First-principles data

According to DFT (r2SCAN), the platinum tin oxide PtSnO4 in P2/m, monoclinic has a formation energy of -1.22 eV/atom.